DFT results

r²SCAN+rVV10 run on B1 barium telluride (2 1 0), outermost layer BaTe, subsurface BaTe finished: direction-averaged surface stress (tensile positive) = 0.3 N/m
r2SCAN run on Pr5Tl3 (1 0 1) in I4/mcm, No. 140, outermost layer Pr, subsurface Tl finished: direction-averaged surface stress (tensile positive) = 0.1 N/m
r2SCAN run on LaPtIn (10-10) in P-62m, No. 189, outermost layer La, subsurface Pt finished: direction-averaged surface stress (tensile positive) = 1.1 N/m
r²SCAN+rVV10 run on CdInSbS (11-20) in R3m, No. 160, outermost layer CdInSbS, subsurface CdInSbS finished: direction-averaged surface stress (tensile positive) = 0.4 N/m
r2SCAN run on Na3GaS3 (1 0 -2) in P21/c, No. 14, outermost layer Na, subsurface Na finished: direction-averaged surface stress (tensile positive) = 0.1 N/m
r2SCAN run on SrPd (0 0 1) in Cmcm, No. 63, outermost layer SrPd, subsurface SrPd finished: direction-averaged surface stress (tensile positive) = 0.8 N/m
r²SCAN+rVV10 run on Ba2GeP2 (0 1 0) in P21/c, No. 14, outermost layer Ba, subsurface Ba and 2 P finished: direction-averaged surface stress (tensile positive) = 0.4 N/m
r2SCAN run on Sr3Mn2WO9 in P-3m1, (10-10) surface, ending in half a plane of O over SrMnO, 2 O and SrWO finished: direction-averaged surface stress (tensile positive) = 0.4 N/m
r2SCAN run on platinum monoboride (01-12) in R-3m, No. 166, outermost layer B, subsurface Pt finished: direction-averaged surface stress (tensile positive) = 2.9 N/m
r²SCAN+rVV10 run on LaSbTe (1 0 1) in P4/nmm, No. 129, outermost layer Te, subsurface Sb finished: direction-averaged surface stress (tensile positive) = 1.1 N/m
r2SCAN run on MgZrPt2 (1 1 1) in Fm-3m, No. 225, outermost layer a half layer of Mg, subsurface Pt finished: direction-averaged surface stress (tensile positive) = 1.6 N/m
r2SCAN run on AlVMoO7 (4 1 0) in Pnma, No. 62, outermost layer O, subsurface O and 2 O finished: direction-averaged surface stress (tensile positive) = 0.7 N/m
r2SCAN run on hexagonal plutonium trihydride (0001) in P63/mmc, No. 194, outermost layer H, subsurface PuH finished: direction-averaged surface stress (tensile positive) = 0.9 N/m
r2SCAN run on A15 Mo3Ga (2 1 1) in Pm-3n, No. 223, outermost layer Mo, subsurface MoGa finished: direction-averaged surface stress (tensile positive) = 2.7 N/m
r2SCAN run on TaW (1 1 1) in Fd-3m, No. 227, outermost layer Ta, subsurface W finished: direction-averaged surface stress (tensile positive) = 2.7 N/m
r2SCAN run on SmCrB4 (0 1 0) in Pbam, No. 55, outermost layer 2 B, subsurface Sm finished: direction-averaged surface stress (tensile positive) = 0.4 N/m